Within r²SCAN, interstitial O in amorphous In-Ga-O with an In/Ga atomic ratio of 1/2 (charge -1, with O bonded to Ga at 1.89 Å, Ga at 2.22 Å, In at 2.22 Å) (remark: a learned potential made the glass) is found to have a q_Bader of that O of -0.92 e.

a Si dangling bond with two Si back bonds and one O back bond near the Si(001)/HfO2 interface after H addition (0.6 Å into the Si from interface 2, the lower (001) face of Si against HfO2) was studied in HSE06 (remark: one site in one model; a lower structure may be missing; this method missed its lab check), where its E(products) − E(reactants) for passivation by atom exchange with molecular H2, with εF at silicon midgap equals -1.31 eV.

Within r2SCAN ΔSCF, a Zn atom (with a share of the trapped electrons; neighbours O at 1.97, 1.97 and 2.07 Å; nearest metal Zn at 2.52 Å; 2.16 Å from the defect) at interstitial H (charge -1; as a hydroxyl; nearest metals Zn at 2.2 Å, Zn at 2.4 Å, Zn at 2.4 Å, Zn at 2.4 Å and Zn at 2.4 Å) in amorphous In-Zn-O with In:Zn = 1:3 (remark: not checked against measurements; a learned potential made the glass; it may ionize in a larger cell; metals trap two of the electrons, and in HSE06 such forms are almost never as stable as charge +1; without the cell's charged background, about 0.2 eV higher per unit of positive charge) is found to have a Zn 2p XPS binding energy shift vs. the mean over Zn atoms in the defect-free film of -0.22 eV.

A Zn atom (neighbours O at 1.90, 1.91, 1.98 and 2.11 Å; nearest metal In at 3.06 Å; 2.87 Å from the defect) at interstitial H (charge +1; as a hydroxyl; nearest metals In at 2.6 Å, In at 2.7 Å, Zn at 2.9 Å, In at 2.9 Å and In at 3.1 Å) in a-In–Ga–Zn–O with cation ratio In:Ga:Zn = 3:1:1 was studied in HSE06 ΔSCF on r2SCAN geometries (remark: not checked against measurements; a learned potential made the glass; without the cell's charged background, about 0.2 eV higher per unit of positive charge), where its Zn 2p XPS binding energy shift vs. the mean over Zn atoms in the defect-free film equals 0.43 eV.